Calculated properties

single Co adatom at an A step (with a square microfacet) of Zr(0001) by r2SCAN+rVV10 (remark: this method missed its lab check on barriers; functionals disagree on its spin; the slab's magnetism may be an artefact) → migration barrier on the upper terrace, by hopping 0.229 eV, step-edge diffusion barrier (hopping along the step's foot) 0.833 eV, Ea for step descent by hopping (initial state at the upper step edge) 0.232 eV, ES barrier for descent by hopping, E_saddle(step) − E_saddle(terrace) -0.109 eV, activation energy for step descent via the exchange mechanism, starting at the upper edge 0.232 eV, ΔEES for the exchange mechanism, ETS(descent) − ETS(terrace) -0.109 eV
aqueous cleavage of the Si-O bond of Si(OH)3-OC(O)CH3 (a cluster model of deposited SiO2) by acid hydrolysis with H3O⁺, 3 additional explicit water molecules, 1 M etchant, associative mechanism by ωB97M-V/C-PCM//B3LYP-D4 (remark: this method missed its lab check; probably too high, as the hydronium must stay beside the bond) → ΔG‡ at 25 °C (maximum rise in G from the reactants or any prior minimum) 63.6 kJ mol⁻¹, log10 of the per-bond transition state theory rate in s⁻¹ at 25 °C in 1 M etchant 1.7
CoSi (P2₁3), substrate-free layer, 1.75 nm thick, parallel to the (100) plane, thickness: 32 atomic layers, both terminations: Co/Si, cut 0.87 Å above the next Co/Si layer, top-face adsorbate: H (ordered, 5.2 atoms/nm²), T: 300 K, current: in-plane <100> axis of higher conductance by PBEsol on rescaled r2SCAN geometries (remark: not checked against measurements; functionals differ widely on its moments) → ballistic conductance per unit width 4.97 G₀/nm, ballistic Landauer conductance per cross-sectional area G/A 0.219 ×10¹⁵ S/m², specific ballistic conductance (G/A) divided by its bulk value 2.90, relative conductivity σ/σ_bulk (constant-τ approximation, same τ for both) 2.34, G↑/(G↑ + G↓) in the ballistic limit (↑ = majority spin) 48 %, ballistic conductance ratio G/G_clean (same crystallographic direction) 0.873
rutile TiO₂, Os_{Ti}, charge +1, spin 3/2, about D2h symmetry, nucleus: O with 1 Os at 1.94 Å and 2 Ti at 2.00 to 2.01 Å, 1.94 Å from the atom with the most spin, mean of 4 alike by r2SCAN on HSE06 geometries → ¹⁷O quadrupole coupling constant -3.28 MHz, spin density integrated over the atom's Voronoi cell 0.154 electrons
abstraction saddle point of the gas-phase reaction In(CH₃)₃ + NH₂ → In(CH₂)(CH₃)₂ + NH₃, along the doublet reaction coordinate by ωB97X-D3(BJ) → C···H separation in the bond undergoing cleavage 1.36 angstrom, C-H Mayer bond order (breaking bond) 0.56, r(N–H) for the bond being formed 1.38 angstrom, Mayer bond order of the developing nitrogen–hydrogen bond 0.38
monolayer MoS₂, recoil ejection of Mo from the surface, Mo sitting 1.56 Å below the top atom, 6-fold coordinated to substrate S, kicked straight out along the normal, lateral cell area 1.40 nm², 0 K by DFT-r2SCAN → mean d_Mo-S to the surface prior to the kick 2.40 angstrom, QTAIM charge of the kicked Mo atom prior to the kick 1.13 e, avg. Bader charge (bonded S neighbors, pre-kick) -0.57 e
GaSb (F-43m), struck Sb lattice atom, [-0.2 -1 -0.57] recoil in a 144-atom cell at 0 K, 4-fold Ga coordination, launched 29° from the vector to a bonded neighbour, initial line of flight passing 1.3 Å from the Ga atom 2.3 Å ahead by r2SCAN molecular dynamics (remark: not checked against measurements) → E_stored (relaxed defects, E_PKA = 14.3 eV) 4.07 eV
solid Ni3(hfac)6, molecular crystal, space group P21/c, 4 formula units per primitive cell, an ordered model of a disordered crystal by rev-vdW-DF2 → calculated density 2.195 g cm⁻³, lattice parameter along the unique axis 15.985 angstrom
HfF4(-111), reaction Hf(hfac)3* + F* → Hf vacancy + HfF(hfac)3(g) at a top Hf atom (originally bonded to 6 F), 1.78 nm² cell by r2SCAN+rVV10 (remark: not checked against measurements; a state may be metastable) → E_des of the etch product 3.09 eV
reaction RuCp2(g) + 5 H2(g) → Ru(s) + 5 C2H4(g) by optB88-vdW//rev-vdW-DF2 (remark: this method missed its lab check, putting depositions too far uphill) → free energy change of the reaction at 200 °C, 1 bar of each gas 0.03 eV, free energy change of the reaction at 300 °C, 1 bar of each gas -0.03 eV, free energy change of the reaction at 400 °C, 1 bar of each gas -0.07 eV
cassiterite (SnO₂), Fe_{Sn}, spin magnetic moments of 4 and 5 μB in charge states 0 and -1, respectively by DFT-r2SCAN (remark: such barriers missed their lab check, and real ones can be far lower) → electron capture barrier Eb (classical, CCD, initial charge state q = 0) 0.00 eV, activation barrier for capture of an electron at charge 0, Marcus model 0.01 eV, ΔEb for hole capture, q = -1 (classical, from potential energy curves along the configuration coordinate) 0.00 eV, hole capture barrier from Marcus theory (initial charge state -1) 0.00 eV
amorphous InGaZnO4 of low density (4.75 g/cm³), O atom (neighbours In at 2.06 Å (which has 4 O), In at 2.16 Å (5 O), Zn at 2.16 Å (4 O), In at 2.34 Å (6 O); 2.42 Å from the defect) at an O vacancy (charge +2; the missing O was bonded to 2 In and 2 Zn; nearest metals Zn at 1.9 Å, Zn at 2.3 Å, In at 2.3 Å, In at 3.0 Å and Zn at 3.3 Å), 1 eV broadening, energy scale calibrated to ZnO's measured peak by LAK with a full core hole on r2SCAN geometries (remark: not checked against measurements; a learned potential made the glass; the structure isn't a minimum in HSE06; includes a lasting rearrangement of the glass) → absolute height of the 1st of 2 peaks in the oxygen K-edge absorption spectrum 0.90 Mb, absolute height of the 2nd of 2 peaks in the oxygen K-edge absorption spectrum 0.61 Mb
rearranged form of bare monoclinic HfO2(001), then modified (added HCl: 2.8 per nm²), recoil ejection of HfCl from the surface, kick along the outward normal to the group HfCl as a whole, which has 5 Hf-O bonds to the surface and whose Hf lies 2.05 Å below the highest atom, 1.06 nm² cell at 0 K, one trajectory after a recoil of 17.85 eV, the departing fragment being the kicked atoms with any ligands that hung on them, less any that have broken away by r2SCAN molecular dynamics → kinetic energy of the departing fragment along the surface normal at t = 122.8 fs 2.90 eV, kinetic energy of the departing fragment along the surface normal at t = 157.3 fs 1.89 eV, kinetic energy of the departing fragment along the surface normal at t = 196.3 fs 1.77 eV, kinetic energy of the departing fragment along the surface normal at t = 236.8 fs 1.60 eV, kinetic energy of the departing fragment along the surface normal at t = 282.94 fs 1.09 eV
HF₂⁻ attack on Si(OH)₃-OH in aqueous solution with Si–O bond cleavage, 2 additional explicit water molecules, 1 M etchant, associative mechanism by DLPNO-CCSD(T)/CBS//B3LYP-D4 plus ωB97M-V/SMD solvation (remark: this method missed its lab check; the change with temperature is unreliable) → log10 of the per-bond transition state theory rate in s⁻¹ at 80 °C in 1 M etchant 5.0
CdTe, (P_{Te}–As_{Te}) defect complex, charge +2, C1 symmetry, local vibrational mode: the 2nd highest of 5 found about its light atoms, mainly a stretch of Cd-P by PBEsol at r2SCAN's lattice (remark: the defect has a further local mode, which wasn't calculated) → harmonic vibrational frequency (64-site supercell, single k-point) 310 cm^-1
2H-MoTe2 (P63/mmc) with S on 1% of the Te sites (2.6×10²⁰ cm⁻³), bulk layered crystal, periodic array of neutral dopants, at the undoped r2SCAN+rVV10 lattice, no spin-orbit coupling by r2SCAN on r2SCAN+rVV10 geometries (remark: not checked against measurements) → doped-to-undoped conduction band velocity ratio at the filling level for one electron per dopant, corrected for supercell band folding 0.98, unfolded conduction-band spectral weight at the Fermi level expected for one electron per dopant 99 %, contribution of sulfur orbitals to the conduction band at the hypothetical Fermi surface for one electron per dopant 0.1 %, wavefunction weight of the undoped conduction band on the replaced atom, at the nominal Fermi level for one electron per impurity atom 0.2 %